Calculated properties

When the breaking by HF₂⁻ in the presence of NH₄⁺, in water, of the Si-Si bond of a corner Si(OH)-Si on a ten-atom silicon cage capped with H (a (111)-face cluster model of silicon) (microsolvated by 3 additional H2O, c(preassociated etchant) = 1 mol/L, associative path) is calculated with ωB97M-V/SMD//B3LYP-D4 (remark: this method missed its lab check; the change with temperature is unreliable), the Gibbs energy barrier at 80 °C (largest rise from the reactants or any minimum reached first) is 86.4 kJ/mol and the log10 of the Eyring rate per bond in s⁻¹ (80 °C, 1 mol/L of preassociated etchant) is 0.1.
When an O atom (bonded to 1 In and 2 Ga; 2.93 Å from the defect) at an O vacancy (charge 0; the missing O was bonded to 1 In, 2 Ga and 1 Zn; nearest metals Ga at 1.5 Å, Zn at 1.7 Å, Ga at 2.3 Å, In at 2.3 Å and Ga at 3.5 Å) in amorphous 1:4:1 indium-gallium-zinc oxide is calculated with LAK on r2SCAN geometries (remark: such values missed their lab check; a learned potential made the glass), the quadrupole coupling C_Q of ¹⁷O is 5.34 MHz.
When an O atom (bonded to 4 In; 2.63 Å from the defect) at interstitial H (charge -1; as a hydroxyl; nearest metals In at 2.5 Å, In at 2.6 Å, In at 2.8 Å, In at 2.9 Å and In at 3.3 Å) in non-crystalline In₂O₃ is calculated with r2SCAN (remark: not checked against measurements; a learned potential made the glass; it may ionize in a larger cell; metals trap two of the electrons, and in HSE06 such forms are almost never as stable as charge +1; without the cell's charged background, about 0.2 eV higher per unit of positive charge; with the core hole its sign may differ), the initial-state O 1s binding-energy shift (relative to its element's mean in the defect-free film) is -0.45 eV and the initial-state O 1s binding-energy shift (relative to the same atom without the defect) is -0.28 eV.
We ran HSE06 on rhenium replacing boron (ReB) in Al₇BN₈ in Cm, No. 8 (ordered alloy) (remark: spin-orbit coupling matters here, and is left out; less sure for a partly filled d or f shell; a charge may not be stable; the host's gap may be too narrow) and found that its transition level above valence band (+4/+3) is 0.05 eV and its transition level below conduction band (+4/+3) is 4.99 eV.
When the transition state for the oxidative addition reaction Pt(CH₂CHCH₂)₂ + SiH₄ → PtH(CH₂CHCH₂)₂(SiH₃) in the gas phase (on the singlet potential energy surface) is calculated with ωB97X-D3(BJ), the magnitude of the imaginary frequency is 93 cm-1 and the total Hirshfeld charge on the first reactant's atoms is 0.05 e.
We ran r2SCAN ΔSCF on an O atom (neighbours Zn at 1.99 Å (which has 4 O), In at 2.12 Å (4 O), In at 2.19 Å (6 O), In at 2.29 Å (5 O); 2.43 Å from the defect) at an O vacancy holding one H (charge +1; as H on metal; the missing O was bonded to 4 In; nearest metals In at 2.1 Å, In at 2.2 Å, In at 2.4 Å, In at 2.7 Å and Zn at 3.0 Å) in amorphous In-Ga-Zn oxide (In:Ga:Zn = 2:1:3) (remark: not checked against measurements; a learned potential made the glass; without the cell's charged background, about 0.2 eV higher per unit of positive charge) and found that its core-level O 1s binding-energy shift (relative to its element's mean in the defect-free film) is 0.38 eV.
We ran r2SCAN on a Zn atom (bonded to 4 O; 3.98 Å from the defect) at an O vacancy holding one H (charge +1; as H on metal; the missing O was bonded to 1 Ga and 3 Zn; nearest metals Zn at 1.9 Å, Zn at 1.9 Å, Ga at 2.0 Å, Zn at 2.4 Å and Zn at 3.7 Å) in amorphous Ga-Zn oxide (Ga:Zn = 1:1) (remark: not checked against measurements; a learned potential made the glass; without the cell's charged background, about 0.2 eV higher per unit of positive charge; with the core hole its sign may differ) and found that its initial-state Zn 1s binding-energy shift (relative to its element's mean in the defect-free film) is 0.29 eV and its initial-state Zn 1s binding-energy shift (relative to the same atom without the defect) is 0.28 eV.
When Ga_i near the a-Al₂O₃/a-InGaZn₄O₇ interface (4.6 Å into the amorphous Al2O3 from interface 2, bonded to 4 O at charge +3, bonded to 1 O at charge +1, Fermi level at the VBM of amorphous InGaZn4O7, against α-Ga) is calculated with HISS (remark: one site in one model; includes a wider rearrangement of the stack; the defect moves or rebonds away from this site; not converged with the cell's size; its depth differs with its charge; a hybrid's energy for a metal is a doubtful reference; not checked against measurements), the formation energy (charge +3) is -10.46 eV.